DFT results

- Sr₂FeAsO₆ [I4/m], Co(Fe) center, 1-in-4 replacement: DFT (r2SCAN) (remark: not the ground state; doubtful: the run may have ended in a false, metastable or unconverged electronic or spin state) calculated largest energy gap near the Fermi level 0.607 eV, calculated gap between the highest occupied and lowest unoccupied levels 0.000 eV
- Ra2CuPoO6 [Fm-3m], neutral O vacancy, 40-atom cell: DFT (r2SCAN) near-Fermi-level density of states (DOS, window half-width ≈ 0.4 eV) 0.199 states/eV per atom
- CdAl₄AsP₃S [Pm]: MS0 onset energy of strong light absorption (abs. coeff. 10/μm) 3.692 eV, reflectivity at 589 nm 22.62 %, real refractive index (589 nm) 2.814, absorption index k at 589 nm 0.000, real refractive index (193 nm) 2.003, absorption index k at 193 nm 2.633
- InGa₂Al₂B₃P₈ [P2]: MACE-MPA-0 (machine-learned potential) G_VRH 40.16 GPa, E_VRH 104.1 GPa, highest Γ-point phonon frequency of the simulation cell 503.0 cm⁻¹, energy relative to the composition-weighted average of Ga₃Al₂B₃P₈ and In₃Al₂B₃P₈ in their P222 forms 1.889 meV per atom, Poisson's ratio νH in the Hill approximation 0.296, estimated Vickers hardness (empirical correlation) 6.065 GPa
- HfTiV₂Se₈, neutral v(Se) center (next to 2 Hf and 1 V) in a sheet, 36-atom host supercell: DFT (r2SCAN) (remark: doubtful) total spin magnetic moment of the cell 8.007 Bohr magnetons
- Sc₄Co₅RhSn₄ [Pm]: hybrid DFT (HSE06) E_f -0.41 eV per atom
- ScSb₅Se₆Te₃ [Cm], 2D form, 1-layer: rVV10 E_f -0.36 eV per atom
- ScNbP [Pnma], (010) surface, d_slab = 7.1 Å: vdW-DF3-opt1 calculated bandgap 0.00 eV
- Sc₃Ir₆Al₂Ga₁₉ [P1], middle pair: DFT (PBEsol) (remark: doubtful: the cells may differ in a second way, such as a distortion that only some of them made, so their differences needn't come from the stated change) pair interaction energy E_int (negative values indicate attraction) -0.300 eV
- CaScSe₂ [P4/nmm], neutral Cᵢ center, 32-atom host supercell: DFT (PBEsol) near-Fermi-level density of states (DOS, window half-width ≈ 0.4 eV) 0.315 states/eV per atom
- Nb2W [I4/mmm], (001) surface, 14.6 Å film: r²SCAN+SOC E_surf 2.61 J m-2
- CrPt5, (010) film, about 12 Å thick, with Au for the outermost Pt: DFT (PBEsol) mean nearest-neighbour (NN) spacing 2.702 Å, thickness between the outermost atoms 9.908 Å, distance from a substituted site to the nearest host atom in the film 2.785 Å
- Mg₂Zn₂S₃Se [Amm2]: MACE-MPA-0 (machine-learned potential) volume per atom 22.6 Å3/atom
- HZO [I4₁/amd], neutral Zr(Hf) center, 24-atom supercell, elemental reference states: WC (remark: doubtful: it includes the strain energy of another functional's geometry) formation enthalpy 0.21 eV
- CaY₂AlO [P4/mmm]: HISS bulk modulus K 80 GPa
- TiMo₂TaSi₄ [Pmm2]: optB88-vdW near-Fermi-level density of states (DOS, window half-width ≈ 0.4 eV) 0.501 states/eV per atom